Simulation summary

| crystal | system | theory | remark | highest temperature of the ALD window (scanned from 50 to 400 °C) [°C] |
|---|---|---|---|---|
| three-step thermal ALD of Ir on the Ir(100) surface with sequential Ir(CH2CHCH2)3, O2 and H2 exposures | doses: 10 Pa for 2 s then 100 Pa for 10 s then 100 Pa for 10 s, with 5 s purges | a mean-field microkinetic model on rev-vdW-DF2 (worse than guessing on published processes) | this model missed its lab check; the model has no sink for the precursor's carbon, so any that stays limits growth; no sign that the precursor is stable; the precursor may go on decomposing, so the real window may end far lower; the film may be impure; near this end, the outcome rests on a by-product's vapour pressure, which is very unsure; near this end, etching may be this functional's error | 350 |
| thermal, non-plasma ALD of cobalt films on Co(0001) from the amidinate Co(Me-amd)2, O2 and CH3OH in sequence | doses: 10 Pa for 2 s then 100 Pa for 10 s then 100 Pa for 10 s, with 5 s purges, Me-amd: N,N'-dimethylacetamidinate | a mean-field microkinetic model on r2SCAN+rVV10//rev-vdW-DF2 (worse than guessing on published processes) | this model missed its lab check; the model has no sink for the precursor's carbon, so any that stays limits growth; no sign that the precursor is stable; the precursor may be bound too weakly, as this method favours another spin; saturation is unsure, as dense layers rebuild the surface | 400 |
| MoSi2 thermal ALD using MoBr4 as the first precursor and SiH2I2 as the second, on the Mo/Si-terminated tetragonal MoSi2(110) substrate | doses: 10 Pa for 2 s then 100 Pa for 10 s, with 5 s purges | a mean-field microkinetic model on optB88-vdW//rev-vdW-DF2 (worse than guessing on published processes) | this model missed its lab check; growth from the precursor alone may be false; some by-products' volatility is assumed; a dose's limit may be the assumed depth at some temperatures; near this end, the outcome rests on a by-product's vapour pressure, which is very unsure | 400 |
| Ru growth on Ru(10-11) by thermal ALD with alternating pulses of (p-cymene)Ru(1,3-CHD) and HCOOH | doses: 10 Pa for 2 s then 100 Pa for 10 s, with 5 s purges, chd: 1,3-cyclohexadiene, cymene: p-cymene | a mean-field microkinetic model on optB88-vdW//rev-vdW-DF2 (worse than guessing on published processes) | this model missed its lab check; the model has no sink for the precursor's carbon, so any that stays limits growth; no sign that the precursor is stable | 400 |